| formula | symmetry | system | functional | result | expt. |
|---|---|---|---|---|---|
| MnRuAl3 | P4mm, tetragonal | - | Meep, on r2SCAN | dense-line contrast of the mask 94.7 %; reticle-induced offset in best focus between two pitches 5.8 nm | - |
| Rb2K4O | P-6m2, hexagonal | - | r²SCAN | ρ 1.20 g/cm3; energy above the convex hull of competing phases 40 meV per atom; cohesive energy Ec 1.57 eV per atom; density of states at the Fermi level 0.51 per eV per atom | - |
| SrFe2O4 | Pnma | - | r²SCAN | bulk elastic modulus 169 GPa | - |
| (021) ScGe3 surface | Cmcm, orthorhombic | - | r²SCAN | work function Φ 4.73 eV | - |
| ordered Sn0.5Ge0.5Te | Cm, monoclinic | temperature: 900, bands: hse06, carriers: electrons, doping: 19 | strained cells' stresses (r2SCAN) | longitudinal elastic constant supplied to AMSET 57 GPa | - |
| ThRu4As10P2 | Pmmm, orthorhombic | - | HSE | calculated minimum direct energy gap 0.88 eV | - |
| CsScP2Se6 | P312 | - | r²SCAN | total magnetic moment per atom 0.00 μB per atom | - |
| RhIr4 | R-3m, rhombohedral | wavelength: 633, thickness: 10 | r²SCAN | minimum plasma frequency over polarization directions 9.46 eV; ratio of the second-largest to the largest principal plasma energy 1; R(633 nm) 76 %; plasmonic quality factor −ε1/ε2 at 633 nm 0.66; CIE 1976 lightness (L*) 90; a* (+ red, − green) 0.00 | - |
| brucite Mg(OH)2 | P-3m1 | - | r2SCAN+rVV10 | bulk elastic modulus 61 GPa | bulk modulus 39.6 GPa (brucite) |
| FeNbO4 | C2/m, monoclinic | - | r2SCAN+U | ρ 4.60 g/cm3; energy above the convex hull of competing phases -17 meV per atom | - |
| PtZn4 | Cm, monoclinic | - | r2SCAN, from the Fermi surface | average plasma frequency 4.79 eV | - |
| LiMgAgSi | F-43m, cubic | - | r2SCAN+rVV10 | formation energy from the elements -0.12 eV per atom | - |